First-principles data

ωB97M-V//ωB97X-D3(BJ) run on gas-phase dissociation AlMe2(NMe2)⁻ → AlMe2 + NMe2⁻ (remark: not checked against measurements; the ion is at best metastable) finished: fragmentation energy at 0 K = 3.35 eV
r2SCAN on r2SCAN+rVV10 geometries run on unsupported 5-cation-layer ZrO2 (111) slab cleaved from the monoclinic P21/c phase, H2O uptake: 2 per 49 Å² per face (remark: the same calculation in r2SCAN+rVV10 missed its lab check) finished: surface energy γ (mean of both faces, relative to the crystal and free H2O at 0 K) = 0.34 J m⁻², E_ads per H2O on the clean slab (negative if exothermic) = -1.537 eV